formula  space group  system  theory  remark  result
RhAuPb$_{4}$  #97  +1.6% axial strain along [110] at fixed cross-section  PBEsol  -  average nearest-neighbor distance 2.966 Å; shortest Au–neighbor distance in the first coordination shell 2.887 Å; distance from gold to the furthest atom in its first coordination sphere 3.017 Å
β-quartz SiO$_{2}$  -  +2.4% biaxial strain in (0001), no Poisson relaxation  PBE  -  average nearest-neighbor distance 1.642 Å; shortest O–neighbor distance in the first coordination shell 1.642 Å; distance from oxygen to the furthest atom in its first coordination sphere 1.642 Å
SrCaRu$_{2}$O$_{6}$  #121  +2% axial strain along [100] at fixed cross-section  r²SCAN  -  average nearest-neighbor distance 2.068 Å; shortest Sr–neighbor distance in the first coordination shell 2.512 Å; distance from strontium to the furthest atom in its first coordination sphere 3.050 Å
tetragonal CaTiO3  I4/mcm  +2.4% biaxial strain in the (001) plane, other dimensions held  r²SCAN  -  average nearest-neighbor distance 2.071 Å; shortest Ti–neighbor distance in the first coordination shell 1.949 Å; distance from titanium to the furthest atom in its first coordination sphere 1.988 Å
Pb$_{2}$ZrSnO$_{6}$  #107  in the Pb$_{2}$ZrTiO$_{6}$ lattice  PBEsol  -  average nearest-neighbor distance 2.111 Å; mean Sn-site bond distance (CN = 6) 2.026 Å
ZnSe  #160  in the ZnS lattice  PBEsol  -  average nearest-neighbor distance 2.317 Å; mean Se-site bond distance (CN = 4) 2.318 Å
CrFeBr$_{6}$  -  sheet, -0.8% in-plane biaxial strain  PBEsol  not the ground state  average nearest-neighbor distance 2.479 Å; thickness between the outermost atoms 2.891 Å; shortest Fe–neighbor distance in the first coordination shell 2.520 Å; distance from iron to the furthest atom in its first coordination sphere 2.520 Å
SnCuO2  -  sheet, +0.8% uniaxial strain along a shortest lattice vector  PBEsol  -  average nearest-neighbor distance 2.002 Å; thickness between the outermost atoms 1.517 Å; shortest O–neighbor distance in the first coordination shell 1.920 Å; distance from oxygen to the furthest atom in its first coordination sphere 1.938 Å; resulting in-plane strain in the transverse direction -0.373 %